an isolated pair of neutral Rh and Te atoms, lowest electronic state found, head-on collision, by centre-of-mass energy; scalar-relativistic PBE0 (remark: not checked against measurements); turning-point distance for a collision energy of 1000 eV 0.715 Å; turning-point distance for a collision energy of 3000 eV 0.516 Å
Si–Cl pair (neutral atoms, isolated), lowest electronic state found, head-on collision, vs. center-of-mass energy; scalar-relativistic LDA (remark: not checked against measurements); turning-point distance for a collision energy of 1 eV 1.514 Å; turning-point distance for a collision energy of 3 eV 1.464 Å; turning-point distance for a collision energy of 10 eV 1.346 Å; turning-point distance for a collision energy of 30 eV 1.169 Å; turning-point distance for a collision energy of 100 eV 0.898 Å; turning-point distance for a collision energy of 300 eV 0.634 Å